First-principles data

| Compound | Space group | System | Theory | Remark | Result | lab value |
|---|---|---|---|---|---|---|
| TiV2Si6 | No. 21 | point defect v_V[0], 36-atom cell, from the pure elements | rev-vdW-DF2 | doubtful: it includes the strain energy of another functional's geometry | formation energy 3.46 eV | - |
| MgHfZn2 | Fm-3m | Li substituting for Mg, 1 in 8 | hybrid DFT (HSE06) | - | average DOS within approximately ±0.4 eV of the Fermi level 0.256 states/eV per atom | - |
| BaYCuNiO5 | No. 99 | - | r²SCAN+rVV10 | - | average DOS within approximately ±0.4 eV of the Fermi level 0.366 states/eV per atom | - |
| NaLiZnTe2(11-20) surface | No. 156 | 13.3 Å film | hybrid DFT (HSE06) | - | CBM depth below vacuum 2.94 eV | - |
| β-NiB4O7 | - | - | hybrid DFT (HSE06) | doubtful | calculated largest energy gap near the Fermi level 4.740 eV | - |
| CsNiBr3 | P63/mmc | (11-20) surface, 14.8 Å film | HISS | - | calculated Eg 3.92 eV | - |
| ordered Cd0.6Hg0.4Te(1 0 0) surface | No. 44 | 6.9 Å film | r²SCAN+D3(BJ) | - | IP 5.32 eV | - |
| CaPtAs | Pmc21 | (110) surface, 7.8 Å film | DFT-LDA | - | IP 3.80 eV | - |
| ordered Sc5Hf0.5Zr0.5Ag4 | No. 139 | - | BEEF-vdW | doubtful: it includes the strain energy of another functional's geometry | ΔH_mix relative to Sc5HfAg4 (P4/mmm) and Sc5ZrAg4 (P4/mmm) 0.401 meV atom⁻¹ | - |
| YCu4Al2 | I4/mmm | Ni substituting for Cu, 1 in 16 | optB88-vdW | - | average DOS within approximately ±0.4 eV of the Fermi level 0.388 states/eV per atom | - |
| lanthanum lutetium oxide | No. 148 | - | hybrid DFT (HSE06) | - | calculated Eg 5.46 eV | LaLuO3 (perovskite, Pnma): optical gap = 5.6 eV |
| AgCNTe | No. 58 | - | DFT (r2SCAN) | - | crystal density 4.215 g/cm3; mean nearest-neighbour (NN) spacing 1.649 Å; a 7.673 Å; cell parameter along the b axis 11.53 Å; lattice constant c 4.658 Å; nearest-neighbor distance averaged over Te atoms 2.035 Å | - |
| Zn2Ge3O8(1 0 0) surface | No. 12 | 9.6 Å film | DFT-LDA | doubtful: it includes the strain energy of another functional's geometry | surface energy γ 0.63 J m⁻² | - |
| NiCuSb2(10-10) surface | No. 164 | 14.0 Å film | DFT-LDA | - | surface energy γ 0.91 J m⁻² | - |
| Zr4CoPt | I422 | (100) surface, 9.7 Å film | DFT (PBEsol) | - | surface energy γ 2.03 J m⁻² | - |
| scheelite-type calcium wolframate | - | point defect Bi_Ca, 25% Bi | HLE17 | - | total magnetic moment per cell 1 μ_B; maximum local spin moment 0.479 μ_B | - |
| ordered Cu2SiSe0.5S2.5 | No. 8 | - | PET-OMAD-S (machine-learned potential) | - | aggregate shear-wave velocity VS 2.843 km s⁻¹; θD from the mean sound velocity 364.6 K | - |
| ordered RhAs0.5Sb0.5(0 0 1) surface | No. 14 | 8.7 Å film | EV93 | - | workfunction 4.14 eV | - |
| MgMnAu2 | No. 123 | - | vdW-DF2 | - | average DOS within approximately ±0.4 eV of the Fermi level 0.486 states/eV per atom; spin polarisation of the electronic states near the Fermi level -36.29 %; maximum local spin moment 3.722 μ_B | - |
| HfTa2Cr8Al | No. 156 | point defect Zr_Ta (next to 12 Cr, 3 Hf and 1 Ta), 1 in 6 | r²SCAN+SOC | - | average DOS within approximately ±0.4 eV of the Fermi level 0.739 states/eV per atom | - |
| Rh2CoSe6 | - | (100) film, about 9 Å thick (on the ordered crystal's own axes) | rMS-RPBEl | - | calculated Eg 0.00 eV | - |
| Mg2WRh3 | P4/mmm | - | DFT (r2SCAN) | - | a 2.939 Å; lattice constant c 10.17 Å | - |
| TaWAu(1 0 0) surface | No. 129 | 4.9 Å film | r²SCAN+SOC | - | surface energy γ 2.80 J m⁻² | - |
| In4Ga3Sb7 | No. 119 | point defect V_In[0] (site 2 of 2), 28-atom cell, from the pure elements | SCAN+rVV10 | doubtful: it includes the strain energy of another functional's geometry | formation energy 2.63 eV | - |
| Mg2LaPt(0 1 0) surface | No. 63 | 15.5 Å film | r²SCAN+SOC | - | calculated Eg 0.00 eV | - |
| HfRhNiZn | No. 119 | point defect Mo_Hf, 1 in 8 | DFT (PBEsol) | - | average DOS within approximately ±0.4 eV of the Fermi level 0.435 states/eV per atom | - |
| Ga2NP(1 1 0) surface | No. 26 | 12.1 Å film | r²SCAN+D3(BJ)-ATM | - | IP 5.49 eV | - |
| CaAu7 | No. 225 | - | MS-B86bl | - | average DOS within approximately ±0.4 eV of the Fermi level 0.335 states/eV per atom | - |
| ZnGa2SSe3 | No. 1 | - | DFT (r2SCAN) | - | a 5.498 Å; cell parameter along the b axis 5.516 Å; lattice constant c 6.636 Å | - |
| chalcopyrite CuGaTe2 | I-42d | Ge substituting for Cu, 1 in 16 | r²SCAN+rVV10 | doubtful: it includes the strain energy of another functional's geometry | substitution energy 2.43 eV | - |
| MgMnIn4S8 | No. 160 | - | PET-OMat-S (machine-learned potential) | - | E_form -0.69 eV per atom | - |
| Fe4Co3Pd(1 0 0) surface | No. 139 | 3.8 Å film | DFT (r2SCAN) | - | average DOS within approximately ±0.2 eV of the Fermi level 0.517 states/eV per atom; spin polarisation of the electronic states near the Fermi level -47.73 %; maximum local spin moment 3.226 μ_B | - |